Calculations on SnZrBa2O6 [No. 123] (biaxially strained by +1.2% in the (001) plane) with MACE-MPA-0 (machine-learned potential) yield an energy relative to the unstrained structure of 3.736 meV per atom and a mean in-plane stress σ∥ (positive = tensile) of 3.226 GPa.
With LDA, we obtain for TiZr2C [No. 194] (biaxially strained by -1.6% in the (0001) plane) a near-Fermi-level density of states (DOS, window half-width ≈ 0.2 eV) of 0.634 states/eV per atom.